Crystal & Case & Theory & Remark & Initial-state Ga 1s binding energy relative to the average for gallium in the defect-free film [eV] & Defect-induced initial-state shift in the Ga 1s binding energy of the same atom [eV] \\
\hline
amorphous InGaZnO4 (cooled at 3 K/ps) & Ga atom (bonded to 4 O; 3.36 Å from the defect) at an O vacancy (charge +2; the missing O was bonded to 1 In, 1 Ga and 2 Zn; nearest metals Zn at 2.1 Å, Zn at 2.2 Å, Ga at 2.2 Å, In at 2.3 Å and Ga at 2.9 Å) & r²SCAN & not checked against measurements; a learned potential made the glass; without the cell's charged background, about 0.2 eV higher per unit of positive charge; with the core hole its sign may differ & 0.57 & 0.51 \\